Formula; System; Theory; Remark; Result
polar Pca2₁ Hf0.5Zr0.5O2 containing Sm on 18.8% of cation sites together with compensating O-site vacancies on 4.69% of O sites; cell and ions relaxed to zero stress, single Hf13Zr13Sm6O61 SQS cell; HSE06; "the polar phase is strongly distorted; a more distorted form of the stress-free polar phase is lower"; "mean static permittivity (at fixed strain) 24.9; static permittivity along the long axis a (at fixed strain) 21.2; static permittivity along b (at fixed strain) 24.4; static permittivity along the polar axis c (at fixed strain) 29.0"
m-phase Hf0.5Zr0.5O2 (P21/c) with a silicon content of 18.8% of all cations; cell and ions relaxed to zero stress, single Hf13Zr13Si6O64 SQS cell; HSE06; -; "mean static permittivity (at fixed strain) 17.8; lowest principal static permittivity (at fixed strain) 15.9; middle principal static permittivity (at fixed strain) 17.9; highest principal static permittivity (at fixed strain) 19.7"
rutile-type TiO2 with 2 substitutional Y on the Ti sublattice and 1 vacancy on the O sublattice per 8-formula-unit cell; RuO2-clamped (101) epitaxial film, most stable arrangement identified, space group P1, ideal rutile axis convention, fixed-strain monodomain values at 0 K; r2SCAN+rVV10 with PBEsol's Born charges and ε∞; "this method missed its lab check; the rutile cell is partly reconstructed; the cell is polar, so this may be a frozen ferroelectric's response; undoped rutile TiO2 comes out much too soft"; "mean static permittivity 39.1; static permittivity normal to the film 45.0; static permittivity along a 31.7; static permittivity along b 29.9; static permittivity along c 55.6"
perovskite BaTiO3 with 2 Y for Ti and 1 O vacancy in 8 formula units; lowest arrangement found, stress-free, space group P1, pseudocubic axes a ≤ b ≤ c, single domain at 0 K and fixed strain; PBEsol; the same calculation in r2SCAN+rVV10 missed its lab check; "mean static permittivity 28.1; static permittivity along a 27.5; static permittivity along b 27.5; static permittivity along c 29.2"